Q: What does r2SCAN with semicore states give for a Ga atom (bonded to 4 O at 1.86 to 1.92 Å) in low-density non-crystalline InGaZnO4 (mass density 5.24 g/cm³) (defect-free, melt-quenched sample 2) (remark: such values missed their lab check; a learned potential made the glass)?
A: The quadrupole coupling C_Q of ⁷¹Ga is 28.1 MHz.